Simulation summary

formula  space group  case  theory  remark  E_f [eV]
NbP  I41md  neutral Nb interstitial, 36-atom cell, P-rich  GGA-PBE  doubtful: it includes the strain energy of another functional's geometry  7.6
S1 Se1 Te2 Zn4  P-42m  neutral S-on-Se antisite, 32-atom cell, μ_i = μ_i(pure element)  GGA-PBEsol  -  -0.1
Hg1 Se1 Te2 Zn2  P3m1  neutral interstitial Cu, 24-atom cell, μ_i = μ_i(pure element)  PBE+D3  doubtful: it includes the strain energy of another functional's geometry  2.1
H3 Li1 Mg1  R3c  neutral Li-on-Mg antisite, 70-atom cell, μ_i = μ_i(pure element)  GGA-PBEsol  doubtful: it includes the strain energy of another functional's geometry  2.2